Calculated properties

Sr2PdPtAg2Ge4 (C222) by r²SCAN+rVV10 (remark: doubtful: it includes the strain energy of another functional's geometry) -> ΔH_mix relative to SrPdAgGe2 (I-4m2) and SrPtAgGe2 (I-4m2) -1.914 meV/atom